We ran r²SCAN on an H atom (neighbours Zn at 1.69 Å (which has 3 O), Zn at 1.70 Å (4 O); nearest O at 2.44 and 2.62 Å) at interstitial H (charge 0; as H on metal; nearest metals Zn at 1.7 Å, Zn at 1.7 Å, Ga at 2.9 Å, Zn at 3.0 Å and Zn at 3.1 Å) in amorphous Ga-Zn-O with Ga:Zn = 1:5 (remark: a learned potential made the glass; the structure isn't a minimum in HSE06; this form is never the stable one in HSE06) and found that its local s spin magnetization inside the PAW sphere is 0.095 electrons.

We ran r²SCAN on an In atom (neighbours O at 2.05, 2.06, 2.16 and 2.25 Å; nearest metal In at 3.15 Å; 2.19 Å from the defect) at an O vacancy (charge +1; the missing O was bonded to 2 In and 1 Zn; nearest metals In at 1.9 Å, In at 2.2 Å, Zn at 2.5 Å, Ga at 3.4 Å and Ga at 3.6 Å) in amorphous InGaZnO4 (remark: a learned potential made the glass; this form is never the stable one in HSE06) and found that its local s spin magnetization inside the PAW sphere is 0.033 electrons, its p spin population ρ_p inside the atom's PAW sphere is 0.035 electrons and its atomic d spin population ρ_d within the PAW radius is 0.006 electrons.